Formula; Symmetry; Theory; Remark; Result
PbS; #221; r²SCAN; -; "elastic constant (C11) 131 GPa; elastic constant (C12) 27.6 GPa; elastic constant (C44) 6.5 GPa"
Li2N4PV; #82; r2SCAN + SOC; -; "valence spin splitting 9 meV; conduction spin splitting 0.00 meV"
In4PtRh3; #139; r²SCAN; -; "unscreened plasma energy of free electrons 5.38 eV; least unscreened plasma energy over polarisations 4.19 eV; lowest plasmon 12.21 eV; plasmonic quality −ε1/ε2 at 633 nm 0.05; sunlight absorbed by an opaque piece 43 %; daylight through a 10 nm film 36 %"
Ca3P2S8; #164; r2SCAN shifted to the HSE06 gap; -; "refractive index at 589 nm (across c) 2.39; refractive index at 589 nm (along c) 2.44"
C13H11NO; #2; r2SCAN+rVV10; -; "electron mass (at 3° from a) 3.9 m_e; electron mass (at 15° from the normal to the ab plane) 13 m_e"
At2MgO6; #4; r²SCAN; -; "nearest neighbours (At–O) 1.95 Å; nearest neighbours (Mg–O) 2.04 Å"
Al5Co6Mn; #65; r²SCAN; -; net moment 0.00 μB per atom
TaNb4Sn; C2/m; r²SCAN; -; resistivity times mean free path along worst axis 18.6 ×10⁻¹⁶ Ω m²
GaPd4Sc3; #123; r²SCAN; -; "colour CIELAB (L*) 68; colour CIELAB (a*) 11; colour CIELAB (b*) 10; colour CIELAB (C*) 15"
BiIn2S6Sc; #11; r2SCAN+rVV10; -; "electron mass (at 8° from a) 0.46 m_e; electron mass (along b) 0.85 m_e; electron mass (at 8° from the normal to the ab plane) 2.0 m_e"
InLa2Ni4Sn3; #115; r²SCAN; -; states at Fermi level with spin-orbit coupling 0.70 per eV per atom
KPmSe2; #166; r2SCAN+rVV10; 4f levels left out; "energy above hull 0.0 meV/atom; density 4.73 g/cm³"
Au4InGeSb2; Fmmm; r²SCAN; -; states at the Fermi level 0.48 per eV per atom
Ge; -; GW (G0W0 from r2SCAN); -; "calculated least direct gap 0.77 eV; quasiparticle weight at valence top 0.76; quasiparticle weight at conduction bottom 0.76; calculated band gap with spin-orbit coupling 0.68 eV; calculated least direct gap with spin-orbit coupling 0.68 eV"
AlPtTa2; #99; r²SCAN; -; "states at Fermi level with spin-orbit coupling 0.42 per eV per atom; cohesive energy with spin-orbit coupling 6.46 eV/atom"
C18H12Br2F4N2; #2; r2SCAN+rVV10 shifted to the HSE06 gap; -; "refractive index at 589 nm (at 19° from a) 1.51; refractive index at 589 nm (at 45° from c) 1.93; refractive index at 589 nm (at 49° from b) 2.02"
C14H18Cl4; #14; r2SCAN+rVV10; -; mean electron mass 3.60 electron masses
YHf2Pt2; I4/mmm; r²SCAN; -; calculated band gap with spin-orbit coupling 0.00 eV
SbTi12Zn3; #47; r²SCAN; -; "field gradient Vzz (Sb) 2.20 ×10²¹ V/m²; field gradient's asymmetry (Sb) 0.05; quadrupole coupling size (Sb) 28.9 MHz; highest NQR line (Sb) 8.67 MHz"
NiP4V3; #6; r²SCAN; -; net moment 0.11 μB per atom
Ag2PdZn3; #123; r²SCAN; -; "permittivity at 633 nm (ε1) -16; permittivity at 633 nm (ε2) 2.8"
Hf2NbTe2; I4/mmm; r2SCAN+rVV10; -; "electrons per atom (filled shells, Hf 5d) 3.0; band centre from the Fermi level (filled shells, Hf 5d) -2.36 eV; electrons per atom (filled shells, Nb 4d) 4.3; band centre from the Fermi level (filled shells, Nb 4d) -1.67 eV; electrons per atom (filled shells, Te 5s) 1.7; band centre from the Fermi level (filled shells, Te 5s) -12.14 eV"
La4Rh8P9; Cmcm; r²SCAN; -; "nearest neighbours (P–P) 2.09 Å; nearest neighbours (Rh–P) 2.30 Å; nearest neighbours (La–P) 2.89 Å; nearest neighbours (La–Rh) 3.13 Å"
La2MgPt2; #127; r²SCAN; -; "states at Fermi level with spin-orbit coupling 0.67 per eV per atom; cohesive energy with spin-orbit coupling 4.96 eV/atom"